We ran PBEsol on Sc2CSe in R3m and found that its calculated width of the largest electronic gap close to EF is 0.719 eV and its calculated E_LUMO − E_HOMO is 0.719 eV.
When the (10-10) surface of wurtzite HgTe in P63mc (16.0 Å film) is calculated with PBEsol, the specific surface energy is 0.16 J/m^2.
We ran PBE on Nb substituting for Te in WTeO6 in R-3 (under +1% of biaxial strain in the (0001) plane (on the ordered crystal's own axes), 1 in 4) (remark: doubtful: the moment doesn't fit the electron count, so bands are partly filled on this k-mesh) and found that its total spin moment per cell is 0.843 μB and its maximum local spin moment is 0.043 μB.
We ran PET-OMAD-S (machine-learned potential) on the (0001) facet of InGaO3 in R-3, #148 (9.4 Å thick film) and found that its specific surface energy is 1.14 J/m^2.